{"compound": "ceria (CeO2)", "space_group": "#225", "system": "neutral Ce vacancy (V(Ce)), 48-atom supercell", "method": "DFT (r2SCAN)", "net spin moment of the cell [μB]": 4, "largest spin moment on one atom [μB]": 0.378}
{"compound": "Ti3Si2", "space_group": "#127", "system": "neutral interstitial O atom (O(i)), 30-atom supercell", "method": "hybrid DFT (HSE06)", "density of states within about 0.4 eV of the Fermi level [states/eV per atom]": 0.438}